Formula; Symmetry; System; Theory; Calculated minimum direct energy gap [eV]
CdInGaSe4; I-4, #82; -; HSE06@PBE; 1.942
Li2CdSiO4; C2/m, #12; +2.4% isotropic strain within the (001) plane; HSE06@PBE; 4.152
Ge3SiO8; C2/m; -2.4% uniaxial strain along [100]; GW (G0W0 from PBE); 4.721
AgAuF4; I4/mcm, #140; +1% isotropic strain within the (001) plane; GGA-PBEsol; 0.751